First-principles data

HfPd<sub>7</sub>As<sub>2</sub> (I4/mmm, no. 139)
functional: r2SCAN meta-GGA
wavelength at the reflectance minimum: 530 nm
dip reflectivity R<sub>dip</sub>: 53 %

La<sub>3</sub>PTe<sub>2</sub> (Immm, no. 71)
functional: r²SCAN+rVV10
wavelength at the reflectance minimum: 730 nm
dip reflectivity R<sub>dip</sub>: 10 %

Ag<sub>3</sub>Au (I4/mmm, no. 139)
functional: r2SCAN meta-GGA
wavelength at the reflectance minimum: 400 nm
dip reflectivity R<sub>dip</sub>: 26 %

Hf12In3Al (P4/mmm)
functional: r2SCAN meta-GGA
wavelength at the reflectance minimum: 720 nm
dip reflectivity R<sub>dip</sub>: 58 %

Sc<sub>2</sub>Pt<sub>3</sub>In (P-3m1, no. 164)
functional: r2SCAN meta-GGA
wavelength at the reflectance minimum: 460 nm
dip reflectivity R<sub>dip</sub>: 28 %

ScAg<sub>2</sub>Ga (P6<sub>3</sub>/mmc, no. 194)
functional: r2SCAN meta-GGA
wavelength at the reflectance minimum: 400 nm
dip reflectivity R<sub>dip</sub>: 48 %

La2Pd4As3P (P-4m2)
functional: r2SCAN meta-GGA
wavelength at the reflectance minimum: 650 nm
dip reflectivity R<sub>dip</sub>: 41 %

ScTi2ZnN (P4/mmm)
functional: r2SCAN meta-GGA
wavelength at the reflectance minimum: 630 nm
dip reflectivity R<sub>dip</sub>: 48 %

LaPtZn (P-62m, no. 189)
functional: r2SCAN meta-GGA
wavelength at the reflectance minimum: 420 nm
dip reflectivity R<sub>dip</sub>: 33 %

Ba<sub>2</sub>AgO<sub>2</sub>Cl<sub>2</sub> (I4/mmm, no. 139)
functional: r2SCAN meta-GGA
wavelength at the reflectance minimum: 730 nm
dip reflectivity R<sub>dip</sub>: 5 %

Nb<sub>4</sub>InC<sub>2</sub>P (P-6m2, no. 187)
functional: r2SCAN meta-GGA
wavelength at the reflectance minimum: 660 nm
dip reflectivity R<sub>dip</sub>: 47 %

lead telluride (PbTe) (Pm-3m, no. 221)
functional: r²SCAN+rVV10
wavelength at the reflectance minimum: 410 nm
dip reflectivity R<sub>dip</sub>: 48 %

Rh<sub>4</sub>Pd (Immm, no. 71)
functional: r2SCAN meta-GGA
wavelength at the reflectance minimum: 410 nm
dip reflectivity R<sub>dip</sub>: 75 %

Y4GeSe3 (I4/mmm)
functional: r2SCAN meta-GGA
wavelength at the reflectance minimum: 730 nm
dip reflectivity R<sub>dip</sub>: 22 %

Li<sub>2</sub>BaAl<sub>2</sub>Ge<sub>2</sub> (R-3m, no. 166)
functional: r2SCAN meta-GGA
wavelength at the reflectance minimum: 460 nm
dip reflectivity R<sub>dip</sub>: 49 %

Ba<sub>3</sub>Sr<sub>2</sub>Pt<sub>2</sub> (C2/m, no. 12)
functional: r2SCAN meta-GGA
wavelength at the reflectance minimum: 440 nm
dip reflectivity R<sub>dip</sub>: 26 %

SrAg<sub>2</sub>Zn<sub>9</sub> (R-3m, no. 166)
functional: r2SCAN meta-GGA
wavelength at the reflectance minimum: 670 nm
dip reflectivity R<sub>dip</sub>: 64 %

MgRh2Bi (I4/mmm)
functional: r2SCAN meta-GGA
wavelength at the reflectance minimum: 510 nm
dip reflectivity R<sub>dip</sub>: 50 %

BaAu (Fm-3m, no. 225)
functional: r2SCAN meta-GGA
wavelength at the reflectance minimum: 420 nm
dip reflectivity R<sub>dip</sub>: 0.0 %

SrAuAl<sub>4</sub> (Cmcm, no. 63)
functional: r2SCAN meta-GGA
wavelength at the reflectance minimum: 520 nm
dip reflectivity R<sub>dip</sub>: 60 %

Ta6PtIn (Pm-3)
functional: r2SCAN meta-GGA
wavelength at the reflectance minimum: 420 nm
dip reflectivity R<sub>dip</sub>: 53 %

ruthenium monoboride (RuB) (I4<sub>1</sub>md, no. 109)
functional: r2SCAN meta-GGA
wavelength at the reflectance minimum: 650 nm
dip reflectivity R<sub>dip</sub>: 47 %

Sc<sub>3</sub>Pt<sub>4</sub>In (Pmma, no. 51)
functional: r2SCAN meta-GGA
wavelength at the reflectance minimum: 440 nm
dip reflectivity R<sub>dip</sub>: 27 %

La2AsSe (R-3m)
functional: r²SCAN+rVV10
wavelength at the reflectance minimum: 390 nm
dip reflectivity R<sub>dip</sub>: 24 %

NdAgAs<sub>2</sub> (P4/nmm, no. 129)
functional: r2SCAN meta-GGA
wavelength at the reflectance minimum: 410 nm
dip reflectivity R<sub>dip</sub>: 37 %

Ca<sub>3</sub>Cu<sub>3</sub>Ga<sub>8</sub> (Immm, no. 71)
functional: r2SCAN meta-GGA
wavelength at the reflectance minimum: 620 nm
dip reflectivity R<sub>dip</sub>: 58 %

YAu<sub>2</sub>Zn<sub>9</sub> (I4<sub>1</sub>/amd, no. 141)
functional: r2SCAN meta-GGA
wavelength at the reflectance minimum: 480 nm
dip reflectivity R<sub>dip</sub>: 62 %

NbCo<sub>4</sub>Ga (F-43m, no. 216)
functional: r2SCAN meta-GGA
wavelength at the reflectance minimum: 490 nm
dip reflectivity R<sub>dip</sub>: 50 %

Sr<sub>2</sub>NiGe (R3m, no. 160)
functional: r²SCAN+rVV10
wavelength at the reflectance minimum: 560 nm
dip reflectivity R<sub>dip</sub>: 36 %

SrPtAs (P-6m2, no. 187)
functional: r2SCAN meta-GGA
wavelength at the reflectance minimum: 450 nm
dip reflectivity R<sub>dip</sub>: 32 %

CaLa<sub>2</sub>Pd<sub>2</sub> (P4/mbm, no. 127)
functional: r2SCAN meta-GGA
wavelength at the reflectance minimum: 390 nm
dip reflectivity R<sub>dip</sub>: 38 %

Sr<sub>2</sub>AlSi<sub>3</sub> (Imm2, no. 44)
functional: r2SCAN meta-GGA
wavelength at the reflectance minimum: 420 nm
dip reflectivity R<sub>dip</sub>: 36 %